| formula | space group | method | remark | bulk elastic modulus [GPa] |
|---|---|---|---|---|
| SrSnSSe | Pmm2 | DFT (PBEsol) | - | 44 |
| SrGaSi | Pmmm | hybrid DFT (HSE06) | - | 57 |
| Zr2CoNi | P2_1/m | EAM (force field) | doubtful: it relaxed to a cell whose proportions differ from the given one's by over 8% | 129 |
| CuPdAs | F-43m | SOGGA | - | 141 |
| CdTl4Sb4S | R3m | PET-MAD-S 1.6 (machine-learned potential) | - | 41 |
| Ca2Co3Pt | R-3m | MACE-MPA-0 (machine-learned potential) | - | 93 |
| Co2CuAl | I4/mmm | PET-OMat-S (machine-learned potential) | - | 158 |
| YZn2Al | Amm2 | PET-OMat-S (machine-learned potential) | - | 73 |
| Re2S3Te | Pm | rVV10 | - | 51 |
| SnPb3Te4 | Pm-3m | optB88-vdW | - | 37 |
| Lu4SiGe3O14 | R-3m | MACE-MPA-0 (machine-learned potential) | - | 207 |
| Sr2CaRuSe6 | I4/m | SevenNet-0 (machine-learned potential) | - | 50 |
| LiTaN2 | R-3m | SevenNet-0 (machine-learned potential) | - | 106 |
| LaCa4Mg | P4/mmm | DFT (PBEsol) | - | 21 |
| Na2PbGeCl6 | R3 | MACE-MPA-0 (machine-learned potential) | - | 9 |
| Ba2ZrFeO6 | Fm-3m | PET-OMat-S (machine-learned potential) | - | 98 |
| FeCuS | P4/nmm | hybrid DFT (HSE06) | - | 50 |
| LiAgGa2Te4 | I-4 | PET-OMAD-S (machine-learned potential) | - | 36 |
| Au2CdSiTe4 | I-42m | DFT (r2SCAN) | - | 52 |
| InGaAlAs3 | P6_3mc | PET-OMat-S (machine-learned potential) | - | 57 |
| BaIrRhC2 | I-4m2 | PET-OMat-S (machine-learned potential) | - | 121 |
| Al3BN2P2 | Cm | DFT (PBEsol) | - | 140 |
| Hf2AgNi | Amm2 | SevenNet-0 (machine-learned potential) | - | 127 |
| GaAl3As2PSb | Cm | PET-OMat-S (machine-learned potential) | - | 63 |